DFT results

orthorhombic Ba2Ag2Au (Amm2, No. 38) by r2SCAN meta-GGA -> 450 nm reflectance 44 %, 550 nm reflectance 53 %, 633 nm reflectance 59 %, 650 nm reflectance 59 %
tetragonal BaZn2Sn2 (I4/mmm, No. 139) by r2SCAN meta-GGA -> 450 nm reflectance 55 %, 550 nm reflectance 57 %, 633 nm reflectance 58 %, 650 nm reflectance 59 %
ThCu2Sn2 (P4/nmm) by r2SCAN meta-GGA -> 450 nm reflectance 53 %, 550 nm reflectance 56 %, 633 nm reflectance 56 %, 650 nm reflectance 55 %
tetragonal Ni6PdAl (P4/mmm, No. 123) by r2SCAN meta-GGA -> 450 nm reflectance 62 %, 550 nm reflectance 66 %, 633 nm reflectance 67 %, 650 nm reflectance 68 %